Calculated properties

When a neutral native barium interstitial in BaInVF6 (#156) (27 atoms per supercell, pure elements as reference) is calculated with r2SCAN meta-GGA, the E_f is -1.7 eV.
When neutral platinum on the iridium site in Sc4IrPt2Zn (#166) (32 atoms per supercell, pure elements as reference) is calculated with DFT (PBEsol), the E_f is -0.4 eV.